Computed values

formula & symmetry & method & result \\
\hline
BaGa₂Si₂O₈ & P2₁/c & DFT-r2SCAN & average net Bader charge per Ba atom 1.70 e; average net Bader charge per Ga atom 2.00 e; average net Bader charge per Si atom 3.32 e; average net Bader charge per O atom -1.54 e \\
PdInGa & Pnma & DFT-r2SCAN & average net Bader charge per Pd atom -0.82 e; average net Bader charge per In atom 0.54 e; average net Bader charge per Ga atom 0.28 e \\